Computed values

H2 adsorbed on a full inhibitor layer of octylphosphonic acid (bound by OctPO3H2 + OH* → PC8H18O3* + H2O; 0.7 per nm²) on methylated a-SiO2 slab modeling SiOCH, bearing 2.8 Si-CH3 groups and 1.4 OH groups per nm² (cell footprint 1.45 nm², gas pressure set to 10 Pa) was studied in transition-state theory on ωB97M-V//r²SCAN+rVV10 (remark: r2SCAN+rVV10 missed its lab check on layers' densities and losses; one patch of a glass that a learned potential made; the slab may have a lower form), where its log10 of the equilibrium fractional coverage by the intact molecule, ignoring reactions (250 °C) equals -7.0.